## V3MoN2 in P3m1
PBEsol results
heat of formation: -0.85 eV per atom

## tetragonal BaRuAs in P4/nmm
optB88-vdW results
heat of formation: -0.62 eV per atom

## nevskite (bismuth monoselenide)
r2SCAN+D3(BJ) results
heat of formation: -0.36 eV per atom
expt.: formation enthalpy -48.1 kJ/mol (298.15 K, direct synthesis calorimetry)

## tetragonal Ga3B2Sb5 in I-4m2
r2SCAN results
heat of formation: 0.12 eV per atom

## hexagonal CsKPdSi2 in P-6m2
PBEsol results
heat of formation: 0.04 eV per atom

## Hf2Pd3Au4 in C2/m
GAM results
heat of formation: -0.43 eV per atom

## monoclinic Cs2LaYO4 in P2/m
HSE06 results
heat of formation: -2.70 eV per atom

## MgGe2O5 in P-1
vdW-DF2 results
remark: doubtful: it includes the strain energy of another functional's geometry
heat of formation: -1.95 eV per atom

## orthorhombic Ru5CoPd3Pt in Pmm2
r2SCAN results
remark: doubtful
heat of formation: 0.24 eV per atom

## orthorhombic Zr3CoPd2Ge3 in Amm2
MACE-MPA-0 (machine-learned potential) results
heat of formation: -0.81 eV per atom

## trigonal ZrVN2 in P3m1
PBEsol results
heat of formation: -1.50 eV per atom

## FeRu6Sb in P4/mmm
PBEsol results
heat of formation: 0.18 eV per atom

## tetragonal Sc2TeS in P4/mmm
HSE06 results
heat of formation: -1.43 eV per atom

## tetragonal NaAg2PS4 in I-42m
PET-OMat-S (machine-learned potential) results
heat of formation: -0.44 eV per atom

## tetragonal MgAu5Hg2 in I4/mmm
PBEsol results
heat of formation: -0.18 eV per atom

## trigonal Mn2Pt3Zn in P-3m1
BEEF-vdW results
remark: not the ground state
heat of formation: -0.43 eV per atom

## rhombohedral Pb3Cd2Se2Te3 in R3m
PBEsol results
heat of formation: -0.39 eV per atom

## orthorhombic Sc4SbS2 in Cmcm
mBEEF results
remark: doubtful: it includes the strain energy of another functional's geometry
heat of formation: -1.48 eV per atom

## monoclinic Ni3PtCu4 in P2/m
MACE-MPA-0 (machine-learned potential) results
heat of formation: -0.02 eV per atom

## trigonal ZrSnPtSe6 in P3m1
MS1 results
remark: doubtful: it includes the strain energy of another functional's geometry
heat of formation: -0.70 eV per atom

## triclinic Ta2As2SO in P-1
MACE-MPA-0 (machine-learned potential) results
remark: doubtful: it relaxed to a cell whose proportions differ from the given one's by over 8%
heat of formation: -0.94 eV per atom

## Hf2PtNiSi4 in Pm
r2SCAN results
heat of formation: -0.59 eV per atom

## rhombohedral Cs4CdAs2 in R-3m
PET-OMAD-S+D3(BJ) (machine-learned potential) results
heat of formation: -0.41 eV per atom

## rhombohedral KLi3S2 in R-3m
MACE-MPA-0 (machine-learned potential) results
heat of formation: -1.19 eV per atom